Compound; System; Theory; Remark; Result
bixbyite-type In2O3(111), hydroxylated, with a bridging OH density of 3.4 nm⁻²; reaction O-H* + SiH2Cl2 → O-SiH2Cl* + HCl (first ligand exchange), 1.78 nm² surface cell; rev-vdW-DF2//r²SCAN+rVV10; "not checked against measurements; other bonds change too"; energy of reaction ΔEr (reactants and products both separated) -0.47 eV
reaction Al(acac)Cl* → Al(acac)* + Cl* on Al-terminated NiAl(100); acac: acetylacetonate; r²SCAN+rVV10//rev-vdW-DF2; this method puts whole depositions too far uphill; reaction energy with each species adsorbed separately 0.58 eV
reaction CH3OH* → CH3* + OH* on Ir(211) precovered with 1.6 hfac per nm²; 1.82 nm² cell, hfac: hexafluoroacetylacetonate; RPBE//rev-vdW-DF2; not checked against measurements; reaction energy with each species adsorbed separately -0.52 eV
NiO (100) surface, no adsorbates; ligand transfer O* + CCl4 → O-CCl3* + Cl*, which hands Cl to a top Ni atom (originally bonded to 5 O), surface unit cell of 1.38 nm²; r²SCAN+rVV10; "not checked against measurements; other bonds change too"; ΔE from the separated reactants to the product -1.83 eV